| crystal | functional | remark | energy at the step's foot relative to the terrace [eV] |
|---|---|---|---|
| single Al atom adsorbed at the B step edge (triangular microfacet) of Os(0001) | RPBE | - | -0.666 |
| single Al atom adsorbed at the B step edge (triangular microfacet) of Au(111) | RPBE | the adatom is metastable, as it's lower once it enters or rearranges the surface | -0.527 |